monoclinic HfO2 in P21/c, Nb on Hf's site next to Sr on Hf's site, in its lowest form at each charge by HSE06 (remark: not checked against measurements) -> (-/2-) thermodynamic transition level above the valence band edge 4.27 eV, pressure coefficient of the (-1/-2) charge transition level with respect to the valence band edge 14 meV/GPa, pressure derivative of the (-1/-2) level depth below the conduction-band minimum -14 meV/GPa
ZB gallium arsenide, complex formed by a H interstitial defect and a N-for-As substitution, spin state with total moment 0 μB for defect charge +1 and 1 μB for defect charge 0 by HISS (remark: this method missed its lab check) -> (+/0) thermodynamic transition level above the valence band edge 1.19 eV, (+/0) thermodynamic transition level below the conduction band edge 0.53 eV
diamond cubic silicon in Fd-3m, cubic, complex formed by Pt on a lattice site and In on a lattice site, most stable configuration of each charge state by r2SCAN -> (+/0) thermodynamic transition level above the valence band edge 0.29 eV, pressure coefficient of the (+1/0) charge transition level with respect to the valence band edge -1 meV/GPa, pressure derivative of the (+1/0) level depth below the conduction-band minimum -17 meV/GPa
rhombohedral lithium niobate in R3c, rhombohedral, Ar interstitial defect by DD-RSH-CAM (remark: the carriers may be the host's own; a lower state may be missing; a less sure level; the guest may have taken a host atom's site; this method missed its lab check) -> (4+/3+) thermodynamic transition level above the valence band edge 2.11 eV, (4+/3+) thermodynamic transition level below the conduction band edge 4.08 eV, (3+/2+) thermodynamic transition level above the valence band edge 2.42 eV, (3+/2+) thermodynamic transition level below the conduction band edge 3.77 eV, (2+/0) thermodynamic transition level above the valence band edge 2.72 eV, (2+/0) thermodynamic transition level below the conduction band edge 3.47 eV
A-lanthanum oxide, complex formed by a Zr-for-La substitution and a Hf-for-La substitution, most stable configuration of each charge state by HSE06 (remark: not checked against measurements) -> (2+/0) thermodynamic transition level above the valence band edge 4.54 eV, pressure coefficient of the (+2/0) charge transition level with respect to the valence band edge 14 meV/GPa, pressure derivative of the (+2/0) level depth below the conduction-band minimum -9 meV/GPa
α-quartz silica, complex formed by a F interstitial defect and a N-for-O substitution, spin state with total moment 1 μB for defect charge +1 and 0 μB for defect charge 0 by r2SCAN (remark: this method missed its lab check) -> (+/0) thermodynamic transition level above the valence band edge 0.91 eV, (+/0) thermodynamic transition level below the conduction band edge 5.70 eV
Al4Sb3As in P-43m, cubic, O-for-As substitution, chemically ordered alloy by G0W0 from r2SCAN + r2SCAN+rVV10 relaxation energies (remark: spin-orbit coupling matters here, and is left out; not converged with the cell's size; not checked against measurements) -> (+/-) thermodynamic transition level above the valence band edge 0.88 eV
4H-silicon carbide in P63mc, hexagonal, complex formed by an O-for-C substitution and an Al-for-Si substitution, most stable configuration of each charge state by HSE06 (remark: not checked against measurements) -> (+/0) thermodynamic transition level above the valence band edge 2.57 eV, pressure coefficient of the (+1/0) charge transition level with respect to the valence band edge 20 meV/GPa, pressure derivative of the (+1/0) level depth below the conduction-band minimum -18 meV/GPa
ferroelectric lithium tantalate in R3c, rhombohedral, Au-for-Li substitution by DD-RSH-CAM (remark: spin-orbit coupling matters here, and is left out; less sure for a partly filled d or f shell; a charge may not be stable) -> (4+/3+) thermodynamic transition level above the valence band edge 2.27 eV, (4+/3+) thermodynamic transition level below the conduction band edge 4.27 eV, (3+/2+) thermodynamic transition level above the valence band edge 2.40 eV, (3+/2+) thermodynamic transition level below the conduction band edge 4.14 eV
Ru_i in amorphous WO3, ensemble mean over amorphous models, lowest-energy site in each by HSE06 on r2SCAN geometries (remark: not checked against measurements; a learned potential made the glass; this method may prefer other sites) -> (3+/2+) thermodynamic transition level above the valence band edge 2.75 eV
B1 magnesium oxide, Fe-for-Mg substitution, spin state with total moment 5 μB for defect charge +1 and 4 μB for defect charge 0 by r2SCAN (remark: this method missed its lab check) -> (+/0) thermodynamic transition level above the valence band edge 2.52 eV, (+/0) thermodynamic transition level below the conduction band edge 3.18 eV
HZO in Pc, monoclinic, complex formed by a W-for-Hf substitution and a Sc-for-Hf substitution, ordered alloy, ground-state structure in each charge state by DD-r2SCAN (remark: not checked against measurements) -> (0/-) thermodynamic transition level above the valence band edge 3.92 eV, pressure coefficient of the (0/-1) charge transition level with respect to the valence band edge 15 meV/GPa, pressure derivative of the (0/-1) level depth below the conduction-band minimum -2 meV/GPa
MgAl2O4 spinel in Fd-3m, Ag on Mg's site by r2SCAN with HSE06 band edges (remark: less sure for a partly filled d or f shell; the host's gap may be too narrow; this method missed its lab check) -> (2+/+) thermodynamic transition level above the valence band edge 0.85 eV, (2+/+) thermodynamic transition level below the conduction band edge 6.34 eV, (+/0) thermodynamic transition level above the valence band edge 1.66 eV, (+/0) thermodynamic transition level below the conduction band edge 5.53 eV, (0/-) thermodynamic transition level above the valence band edge 2.91 eV, (0/-) thermodynamic transition level below the conduction band edge 4.27 eV
zinc-blende ZnSe in F-43m, Ti on Zn's site, in its lowest form at each charge by DD-r2SCAN (remark: not checked against measurements) -> (+/0) thermodynamic transition level above the valence band edge 1.45 eV, pressure coefficient of the (+1/0) charge transition level with respect to the valence band edge -3 meV/GPa, pressure derivative of the (+1/0) level depth below the conduction-band minimum 73 meV/GPa [experimental value: ZnSe (F-43m): defect level above the valence band 1.75 eV (for Ti, donor (0/+), substitutional on cation site)]
Ge4SeS3 in P-1, triclinic, Pd interstitial defect, chemically ordered alloy by G0W0 from r2SCAN + r2SCAN+rVV10 relaxation energies (remark: a lower state may be missing; less sure for a partly filled d or f shell; a charge may not be stable; not converged with the cell's size; not checked against measurements) -> (2+/+) thermodynamic transition level above the valence band edge 0.30 eV, (+/0) thermodynamic transition level above the valence band edge 0.34 eV
zinc-blende ZnS, Ag-for-Zn substitution, spin state with total moment 1 μB for defect charge 0 and 0 μB for defect charge -1 by HISS (remark: this method missed its lab check) -> (0/-) thermodynamic transition level above the valence band edge 0.70 eV, (0/-) thermodynamic transition level below the conduction band edge 3.22 eV [experimental value: ZnS (phase not stated): defect level above the valence band 720 meV (for Ag, acceptor)]